First-principles data

According to r²SCAN, niobium (space group Im-3m) (in shear on (110) along [001], other stresses relaxed) (remark: the structure may change to another form before the highest stress) has a distance between the Nb-Nb neighbours that the load stretches most (at 21% shear strain) of 3.195 Å, a distance between the Nb-Nb neighbours that the load stretches most (at 24.5% shear strain) of 3.259 Å, a distance between the Nb-Nb neighbours that the load stretches most (at 28% shear strain) of 3.328 Å and a distance between the Nb-Nb neighbours that the load stretches most (at 31.5% shear strain) of 3.396 Å.